Simulation summary

Compound, Theory, Remark, Result
NaYS2(0001)/Cs2HgO2(110) interface, r²SCAN+rVV10 with HSE06 band edges, -, valence-band offset (NaYS2 minus Cs2HgO2) 0.172 eV; conduction-band offset (NaYS2 minus Cs2HgO2) -0.0542 eV
P63/mmc Re(0001) on Pbam Ca2SnO4(010), r²SCAN+rVV10 with HSE06 band edges, this method failed a lab check: a barrier's change between two metals on one substrate, n-type Schottky barrier height 1.04 eV; p-type Schottky barrier height 3.44 eV